Simulation summary

formula	space group	system	method	nearest-neighbor B-Al distance (charge state -1) [Å]	Δr(B) from the lattice site, q = -1 [Å]	nearest-neighbor B-Al distance (charge state -2) [Å]	Δr(B) from the lattice site, q = -2 [Å]
cubic ordered AlSb₀.₇₅As₀.₂₅	P4̄3m, No. 215	boron dopant on an antimony site, ordered alloy	DD-RSH-CAM	2.17	0.02	2.10	0.02